First-principles data

Nb on Mo's site in free-standing monolayer MoS2 (2H) under 2% biaxial tension / rev-vdW-DF2 (remark: a lower bound, as the guest's own compounds aren't counted; not checked against measurements) / defect formation energy in the neutral charge state, Mo-rich limit, bulk bcc Nb as the Nb reservoir -0.54 eV / defect formation energy in the neutral charge state, S-rich limit, bulk bcc Nb as the Nb reservoir -3.18 eV